Simulation summary

zinc-blende CdTe in F-43m (at 4 GPa) was studied in PW91, where its hole mass (harmonic mean over directions) equals 0.169 m_e. Experimentally, CdTe (zincblende, F-43m) at ambient pressure has a hole mass of 0.63 m_e (300 K).
antifluorite Li₂S was studied in PBE, where its hole mass (harmonic mean over directions) equals 0.727 m_e.